Computed values

Calculations on a Ni-for-Ir substitution in TiIrCoAl (space group F-43m, #216) (substituted fraction x = 1/8) with AM05 yield a DOS near E_F (about ±0.4 eV) of 0.605 states/eV per atom, a degree of spin polarisation around E_F of 21.06 %, a total spin moment per cell of 6.332 μB and a largest on-site spin moment of 0.944 μB. With HSEsol, we obtain for the (100) surface of Li2TlMnBr6 (space group P-1) (5.2 Å film) (remark: doubtful: the cells may differ in a second way, such as a distortion that only some of them made, so their differences needn't come from the stated change) a calculated band-gap energy of 0.70 eV. Calculations on TaNb2MoW12 (space group Fmmm, #69) with DFT-PBEsol yield a mean atomic volume of 15.9 Å^3/atom. Calculations on Zr3Al2(100) (space group P42/mnm, #136) (t_film = 15.2 Å) with DFT-r2SCAN yield a surface formation energy of 2.00 J/m2.